Calculated properties

## 3R-NbS2, 2D sheet, 1L
rev-vdW-DF2 results
remark: doubtful: it includes the strain energy of another functional's geometry
E_f: -1.11 eV per atom